## Ag3GaAl3 [P63/m]
r²SCAN results
electrons per atom (filled shells, Ag 4d): 9.7
band centre from the Fermi level (filled shells, Ag 4d): -5.80 eV
electrons per atom (filled shells, Ga 4s): 1.3
band centre from the Fermi level (filled shells, Ga 4s): -6.29 eV
electrons per atom (filled shells, Ga 4p): 2.5
band centre from the Fermi level (filled shells, Ga 4p): -3.84 eV

## triclinic C$_{17}$H$_{14}$BrMnN$_2$O$_4$S [P$\bar{1}$]
r2SCAN+rVV10 results
electrons per atom (filled shells, N 2p): 3.5
band centre from the valence band top (filled shells, N 2p): -5.49 eV
electrons per atom (filled shells, H 1s): 0.7
band centre from the valence band top (filled shells, H 1s): -6.16 eV
electrons per atom (filled shells, Mn 3d): 5.9
band centre from the valence band top (filled shells, Mn 3d): -1.62 eV

## Cs3Ag3Bi2 [R-3m]
r2SCAN+rVV10 results
electrons per atom (filled shells, Cs 5p): 6.0
band centre from the valence band top (filled shells, Cs 5p): -9.30 eV
electrons per atom (filled shells, Ag 4d): 9.9
band centre from the valence band top (filled shells, Ag 4d): -3.84 eV
electrons per atom (filled shells, Bi 6s): 1.8
band centre from the valence band top (filled shells, Bi 6s): -10.01 eV

## trigonal RbLiCrO$_4$ [P31c]
r²SCAN results
electrons per atom (filled shells, Rb 4p): 6.0
band centre from the valence band top (filled shells, Rb 4p): -8.26 eV
electrons per atom (filled shells, Cr 3d): 3.9
band centre from the valence band top (filled shells, Cr 3d): -3.42 eV
electrons per atom (filled shells, O 2p): 4.8
band centre from the valence band top (filled shells, O 2p): -1.80 eV

## hexagonal Na$_3$Ba$_3$SbAs$_2$ [P$\bar{6}$2m]
r2SCAN+rVV10 results
electrons per atom (filled shells, As 4s): 1.8
band centre from the valence band top (filled shells, As 4s): -8.94 eV
electrons per atom (filled shells, As 4p): 4.9
band centre from the valence band top (filled shells, As 4p): -0.93 eV

## rhombohedral Ba$_3$Cr$_2$O$_6$ [R$\bar{3}$c]
r2SCAN+U results
electrons per atom (filled shells, Ba 5p): 5.8
band centre from the valence band top (filled shells, Ba 5p): -11.64 eV
electrons per atom (filled shells, Cr 3d): 4.1
band centre from the valence band top (filled shells, Cr 3d): -2.06 eV
electrons per atom (filled shells, O 2p): 5.2
band centre from the valence band top (filled shells, O 2p): -2.65 eV

## rhombohedral LiNpSeS [R3m]
r²SCAN results
electrons per atom (filled shells, Np 6d): 2.0
electrons per atom (filled shells, Np 5f): 4.2
band centre from the valence band top (filled shells, Np 5f): -0.77 eV
electrons per atom (filled shells, Se 4p): 4.7
band centre from the valence band top (filled shells, Se 4p): -3.07 eV
electrons per atom (filled shells, S 3p): 4.7

## Rb2YInCl6 [P21/c]
r2SCAN+rVV10 results
electrons per atom (filled shells, Cl 3p): 5.6
band centre from the valence band top (filled shells, Cl 3p): -2.55 eV